Computed values

- Zn6STe5 (P3m1, #156), (10-10) in-plane biaxial strain of +3%, no out-of-plane cell relaxation: GW (G0W0 from PBEsol) theoretical smallest direct gap 1.067 eV